DFT results

At the DFT (r2SCAN) level, the hydrogen-lanthanum pair (H_i–La_Zr) in m-ZrO2 (charge -2) (remark: such values missed their lab check, which had only other elements) shows an initial-state Zr 3d core-level shift ΔEB with respect to the perfect crystal for the atom at 2.7 Å from the defect centre of -0.54 eV and an initial-state Zr 3d core-level shift ΔEB with respect to the perfect crystal for the atom at 3.1 Å from the defect centre of -0.37 eV.
At the DFT (r2SCAN) level, the hydrogen-lanthanum pair (H_i–La_Hf) in ordered Hf0.5Zr0.5O2 (space group No. 7) (polar orthorhombic phase, Hf and Zr in alternate (001) planes, charge -2) (remark: such values missed their lab check, which had only other elements) shows an initial-state Zr 3d core-level shift ΔEB with respect to the perfect crystal for the atom at 2.6 Å from the defect centre of -0.51 eV.